{"compound": "AlGa2In2N5", "space_group": "Immm", "method": "GGA-PBEsol", "directionally averaged hole effective mass (harmonic mean) [m_e]": 0.539}
{"compound": "HI2Y", "space_group": "P63/mmc", "method": "r2SCAN+D3(BJ)", "directionally averaged hole effective mass (harmonic mean) [m_e]": 1.339}
{"compound": "H8Mn3P2O12", "space_group": "P21/c", "method": "GGA-PBEsol", "remark": "not the ground state; doubtful", "directionally averaged hole effective mass (harmonic mean) [m_e]": 6.102}
{"compound": "BiSbSe4", "space_group": "P-1", "method": "vdW-DF-C09", "remark": "doubtful", "directionally averaged hole effective mass (harmonic mean) [m_e]": 0.347}
{"compound": "O5SnW", "space_group": "C2", "system": "+3% uniaxial strain along [010], other dimensions held", "method": "LDA", "remark": "doubtful", "directionally averaged hole effective mass (harmonic mean) [m_e]": 3.210}
{"compound": "high-pressure clinoenstatite (MgSiO3)", "space_group": "C2/c", "system": "+5.4% shear strain between [001] and [010]", "method": "TASK", "remark": "doubtful", "directionally averaged hole effective mass (harmonic mean) [m_e]": 2.915}
{"compound": "MgSSeSn", "system": "sheet", "method": "GGA-PBEsol", "directionally averaged hole effective mass (harmonic mean) [m_e]": 1.479}
{"compound": "tin monosulfide (SnS)", "space_group": "P21/m", "system": "+2% biaxial strain in the (001) plane", "method": "r2SCAN+rVV10", "directionally averaged hole effective mass (harmonic mean) [m_e]": 0.197, "ΔE vs. the undeformed cell [meV atom⁻¹]": 4.494, "average of the two in-plane principal stresses (tension taken as positive) [GPa]": 1.448, "experiment": "unstrained SnS (orthorhombic, Pnma): hole mass 0.95 m_e (density-of-states)"}
{"compound": "AlN4ScY2", "space_group": "Pmmm", "method": "EV93", "directionally averaged hole effective mass (harmonic mean) [m_e]": 0.341}
{"compound": "HfO6PtSr2", "space_group": "C2/m", "method": "r²SCAN", "remark": "doubtful", "directionally averaged hole effective mass (harmonic mean) [m_e]": 2.896}
{"compound": "Ag3NbS3Se", "space_group": "R3m", "method": "r²SCAN", "directionally averaged hole effective mass (harmonic mean) [m_e]": 0.739, "modulus of rigidity (Hill average) [GPa]": 11.40, "Hill-averaged Young's modulus [GPa]": 29.56, "C11 [GPa]": 39.76, "C12 [GPa]": 15.17}
{"compound": "AsBePSn", "space_group": "Cc", "method": "vdW-DF2", "directionally averaged hole effective mass (harmonic mean) [m_e]": 0.163}